Simulation summary

At the r²SCAN+rVV10 level, MoSSe3Ti (space group P3m1) shows a calculated E_g of 0.00 eV. At the DFT-HSE06 level, Pb2ZrTiO6 (PZT 50/50) (space group Pmm2) shows a calculated E_g of 3.69 eV. According to CHGNet 0.3.0 (machine-learned potential), Ag2FLi2P (space group P4mm) (under an applied pressure of 10 GPa) has a cell volume per atom of 12.7 Å^3/atom. According to DFT-r2SCAN, Sn2W (space group P6_222) has a calculated E_g of 0.22 eV. At the DFT (LDA) level, ilmenite-type MgSnO3 (space group R-3) shows a cell length a of 5.234 Å, a unit-cell edge length c of 13.94 Å, a ρ_calc of 5.757 g/cm³ and an avg. NN distance r_NN of 2.028 Å. Measurements on it find a = 5.25, c = 14.09 Å (ilmenite, X-ray diffraction). At the vdW-DF-cx level, CdO2Sn (space group P4mm) shows a cell volume per atom of 16.8 Å^3/atom. At the DFT-PBEsol level, AgCoNi (space group P3m1) (-1.5% [0001] uniaxial strain) (remark: doubtful) shows a mean strain normal to the load axis of 0.360 %. According to PBE+U, MnZnSnO4 (space group Pnma) has a net spin moment of 0.00 Bohr magnetons per atom. According to PET-OMat-S (machine-learned potential), N3Ta2V (space group P-6) has a frequency of the lowest Γ-point optical mode (negative values denote imaginary frequencies) of 150.4 cm⁻¹. At the DFT-PBE level, Hf2KLaO6 (space group I-42m) (+3% [001] uniaxial strain) shows a calculated E_g of 3.99 eV. At the DFT-PBEsol level, ordered Ga0.5Al0.5As (space group P3m1) (+2% biaxial strain in (0001), no Poisson relaxation) shows a total energy per atom referenced to zero strain of 9.582 meV per atom and an avg. in-plane stress (+ = tension) of 3.238 GPa. According to GFN1-xTB (tight binding), ordered Hf0.25Ti0.75O2 (space group Imm2) has a cell volume per atom of 9.9 Å^3/atom. At the HSE03 level, MgO6Sn5 (space group P4mm) shows a calculated E_g of 0.97 eV. At the vdW-DF-C09 level, Co5Fe2MnPd4 (space group Pmm2) shows a D(E) averaged from about 0.4 eV below to about 0.4 eV above E_F of 1.046 states/eV per atom, a spin polarization ratio near the Fermi energy of -30.11 % and a largest local spin magnetic moment μ_spin of 2.990 Bohr magnetons. At the DFT (LDA) level, 8H-zinc sulphide (space group P6_3mc) shows an electron band mass of 0.17 mₑ. Experimentally, ZnS (phase not stated) has an electron mass of 0.27 m_e (300 K, zincblende and wurtzite not distinguished). At the DFT (LDA) level, GeSb2Se2Te2 (space group R3m) (remark: doubtful: the gap is so narrow that the bands may be crossed or inverted) shows a calculated E_g of 0.03 eV.